Calculated properties

| formula | space group | theory | remark | result |
|---|---|---|---|---|
| MgSc₄PtCu₂ | #166 | r2SCAN+D3(BJ)-ATM | - | DOS within ~0.2 eV of E_F 0.707 states/eV per atom |
| CaO₃ | #41 | PBEsol+D3(BJ) | doubtful: it includes the strain energy of another functional's geometry | formation energy per atom -1.60 eV per atom |
| Li₂Ga₂Se₃S | #5 | r2SCAN | - | hole conductivity effective mass (directional harmonic mean) 0.532 m_e; median optical transition energy 6.279 eV; excess enthalpy over a mechanical mixture of I4̄2d LiGaS₂ and I4̄2d LiGaSe₂ 3.164 meV/atom |
| barium silicide (BaSi₂) | #191 | r2SCAN | - | DOS within ~0.2 eV of E_F 0.583 states/eV per atom; average electron speed at the Fermi level 5.864 10⁵ m/s |